Within r2SCAN+rVV10, La4Sb2AsTe (#10) is found to have a states at Fermi level with spin-orbit coupling of 0.28 per eV per atom. Within DFT (r2SCAN), tantalum dihydride (TaH2) (#225) is found to have an elastic constant (C11) of 297 GPa, an elastic constant (C12) of 165 GPa and an elastic constant (C44) of 86.0 GPa.